First-principles data

1. Co2(OH)F3 (space group P-3m1): r2SCAN+rVV10 theoretical smallest direct gap 1.67 eV
2. trilithium niobate (Li3NbO4) (space group P-43m): hybrid DFT (HSE06) theoretical smallest direct gap 7.17 eV, mass density 3.25 g/cc, formation energy ΔE_cp relative to the most competing phases 31 meV atom⁻¹
3. half-Heusler ScPdBi: hybrid DFT (HSE06) theoretical smallest direct gap 0.58 eV
4. potassium tetrathiovanadate(V) (K3VS4) (space group I-43m): DFT (PBE) theoretical smallest direct gap 1.50 eV
5. Lu3CuSiS7 (space group R3): r2SCANh theoretical smallest direct gap 2.66 eV, mass density 5.19 g/cc, formation energy ΔE_cp relative to the most competing phases 96 meV atom⁻¹
6. KZn4As3 (space group R-3m): hybrid DFT (HSE06) theoretical smallest direct gap 0.69 eV
7. NaBPO4F (space group Cc): hybrid DFT (HSE06) theoretical smallest direct gap 7.82 eV
8. (HClO)(Cl2) (space group P21/c): r2SCAN+D4 theoretical smallest direct gap 2.92 eV